Calculated properties

Compound	Symmetry	Case	Functional	Remark	Result
GaIrMgTi	F-43m	-	HSE06	-	calculated smallest valence-to-conduction band gap at the same k-point 1.737 eV; directionally averaged hole effective mass (harmonic mean) 0.606 m0
CdMg5	Amm2	-	HSE06	doubtful	mean density of states in a window of roughly ±0.2 eV centred on EF 0.292 states/eV per atom
wolframite-type MgWO4	P2/c	-0.5% uniaxial strain along [010]	TM	-	electron effective mass m* 2.07 m0
Mo2S4Te2V	P3m1	lattice fixed to that of WMo2S4Te2	HSE06+D3(BJ)	-	calculated electronic band gap 0.0 eV
PtSe6Sn2	C2/m	+2% (001) biaxial strain, out-of-plane dimension fixed	rev-vdW-DF2	doubtful: the gap is so narrow that the bands may be crossed or inverted	calculated electronic band gap 0.0 eV
Y2AgZn4Ga3	P-4m2	-	PBEsol	without LO-TO splitting	highest-frequency Γ mode without LO–TO splitting 264 1/cm
FeGe2	I4/mcm	-	SCAN+rVV10	-	V/N 14 Å³/atom
HfMoPtS6	Cm	-	BEEF-vdW	doubtful: it includes the strain energy of another functional's geometry	formation energy per atom -0.8 eV per atom
Cs2F6LaRb	Fm-3m	-	HSE06	-	calculated smallest valence-to-conduction band gap at the same k-point 7.630 eV
LaCo2B2	I4/mmm	+3% uniaxial strain along [001]	PET-MAD-S 1.6 (machine-learned potential)	-	E_strained − E_unstrained 6.635 meV per atom; uniaxial normal stress (compression negative) 5.296 GPa
CGeSi2	Cmm2	+2% strain applied along the [001] axis	r2SCAN	-	V/N 15 Å³/atom
In5Ni4	I4/mmm	-	r2SCAN+rVV10	-	formation energy per atom 0.2 eV per atom